1. ZrSeS/MoSTe van der Waals heterostructure: HSE06 with r2SCAN's spin-orbit shift (remark: unreliable, as it has next to no gap) calculated energy gap of MoSTe 1.49 eV, calculated energy gap of ZrSeS 1.38 eV
2. W₀.₅Mo₀.₅S₂/PtSeTe van der Waals heterostructure: HSE06 with r2SCAN's spin-orbit shift calculated energy gap of PtSeTe 1.13 eV, calculated energy gap of W0.5Mo0.5S2 2.05 eV
3. WSTe on phosphorene: HSE06 with r2SCAN's spin-orbit shift calculated energy gap of phosphorene 1.55 eV, calculated energy gap of WSTe 1.65 eV
4. InSe/PtS₂ van der Waals heterostructure: HSE06 with r2SCAN's spin-orbit shift calculated energy gap of PtS₂ 2.62 eV, calculated energy gap of InSe 2.39 eV
5. MgCl2 on In2Se3-oct: HSE06 with r2SCAN's spin-orbit shift calculated energy gap of In₂Se₃-oct 1.50 eV, calculated energy gap of MgCl₂ 7.44 eV
6. PtSeTe on PtSTe: HSE06 with r2SCAN's spin-orbit shift calculated energy gap of PtSTe 1.23 eV, calculated energy gap of PtSeTe 1.13 eV
7. MoSeS/W₀.₅Mo₀.₅Se₂ van der Waals heterostructure: HSE06 with r2SCAN's spin-orbit shift calculated energy gap of W0.5Mo0.5Se2 1.76 eV, calculated energy gap of MoSeS 1.94 eV
8. W₀.₅Mo₀.₅Se₂/PtSTe van der Waals heterostructure: HSE06 with r2SCAN's spin-orbit shift calculated energy gap of PtSTe 1.23 eV, calculated energy gap of W0.5Mo0.5Se2 1.76 eV